Zn2In2N2SO [Pm]; HSE06; calculated Eg^dir 1.065 eV; direction-averaged hole mass mh (harmonic mean) 0.390 m₀
KBa2BiO5 [Immm], biaxial ε∥ = -0.5%, (010) plane; r2SCAN; volume per atom 18.7 Å³/atom
CH4N2Te [Pnma]; PBEsol+D3(BJ); effective mass of electrons 1.22 m₀
GeAs2Te4 [R-3m], -1% uniaxial strain parallel to [11-20]; HSE06; calculated Eg^dir 0.468 eV